First-principles data

compound & symmetry & system & functional & result \\
\hline
MgS$_{2}$Zn & Pmn2$_{1}$ & - & r2SCAN+rVV10 & r2SCAN Boltzmann-transport lattice thermal conductivity κ$_{l}$ along the best-conducting direction at room temperature 17.45 W m⁻¹ K⁻¹ \\
calcite-type gallium borate & - & - & r²SCAN & r2SCAN Boltzmann-transport lattice thermal conductivity κ$_{l}$ along the best-conducting direction at room temperature 17.49 W m⁻¹ K⁻¹ \\
LaO$_{6}$ScTe & P312 & temperature: 300, grain: 20 & r²SCAN & r2SCAN Boltzmann-transport lattice thermal conductivity κ$_{l}$ along the best-conducting direction at room temperature 6.61 W m⁻¹ K⁻¹; average LTC at room temperature excluding isotope scattering, from r2SCAN Boltzmann transport calculations 6.35 W m⁻¹ K⁻¹; Γ$_{4ph}$/Γ$_{total}$ of heat-carrying phonons at room temperature (r2SCAN, BTE) 4.5 %; phonon mean-free-path at a normalised accumulated thermal conductivity of 0.5 at room temperature (Peierls–Boltzmann equation, r²SCAN) 27.5 nm; r2SCAN phonon thermal conductivity in the a direction at room temperature from Boltzmann transport theory 6.61 W m⁻¹ K⁻¹; phonon thermal conductivity along b at room temperature from r²SCAN Boltzmann transport calculations 6.61 W m⁻¹ K⁻¹ \\
As$_{4}$GeMg$_{2}$Si & I$\bar{4}$ & - & r²SCAN & r2SCAN Boltzmann-transport lattice thermal conductivity κ$_{l}$ along the best-conducting direction at room temperature 17.92 W m⁻¹ K⁻¹ \\
As$_{2}$O$_{6}$Pb & P$\bar{3}$1m & - & r²SCAN & r2SCAN Boltzmann-transport lattice thermal conductivity κ$_{l}$ along the best-conducting direction at room temperature 10.36 W m⁻¹ K⁻¹ \\
zinc oxide & - & - & r²SCAN & r2SCAN Boltzmann-transport lattice thermal conductivity κ$_{l}$ along the best-conducting direction at room temperature 52.90 W m⁻¹ K⁻¹; lattice thermal conductivity enhancement on isotopic purification at room temperature (r2SCAN) 10.8 % \\
AgGaSe$_{4}$Zn$_{2}$ & I$\bar{4}$2m & - & r²SCAN & r2SCAN Boltzmann-transport lattice thermal conductivity κ$_{l}$ along the best-conducting direction at room temperature 3.20 W m⁻¹ K⁻¹; lattice thermal conductivity enhancement on isotopic purification at room temperature (r2SCAN) 1.15 % \\
GaGeO$_{3}$ & P$\bar{3}$1m & - & r²SCAN & r2SCAN Boltzmann-transport lattice thermal conductivity κ$_{l}$ along the best-conducting direction at room temperature 30.01 W m⁻¹ K⁻¹ \\
orthorhombic zinc silicon nitride & - & - & r²SCAN & r2SCAN Boltzmann-transport lattice thermal conductivity κ$_{l}$ along the best-conducting direction at room temperature 60.24 W m⁻¹ K⁻¹ \\
tetragonal double perovskite strontium zinc tungstate & - & - & r²SCAN & r2SCAN Boltzmann-transport lattice thermal conductivity κ$_{l}$ along the best-conducting direction at room temperature 1.95 W m⁻¹ K⁻¹ \\
AuSbSe & Pca21 & temperature: 300 & r2SCAN+rVV10 & r2SCAN Boltzmann-transport lattice thermal conductivity κ$_{l}$ along the best-conducting direction at room temperature 5.18 W m⁻¹ K⁻¹; average LTC at room temperature excluding isotope scattering, from r2SCAN Boltzmann transport calculations 3.30 W m⁻¹ K⁻¹; Γ$_{4ph}$/Γ$_{total}$ of heat-carrying phonons at room temperature (r2SCAN, BTE) 14.0 %; phonon mean-free-path at a normalised accumulated thermal conductivity of 0.5 at room temperature (Peierls–Boltzmann equation, r²SCAN) 39.7 nm; r2SCAN phonon thermal conductivity in the a direction at room temperature from Boltzmann transport theory 0.56 W m⁻¹ K⁻¹; phonon thermal conductivity along b at room temperature from r²SCAN Boltzmann transport calculations 5.18 W m⁻¹ K⁻¹ \\
RaSr2O3 & P-3m1 & - & r²SCAN & r2SCAN Boltzmann-transport lattice thermal conductivity κ$_{l}$ along the best-conducting direction at room temperature 2.93 W m⁻¹ K⁻¹ \\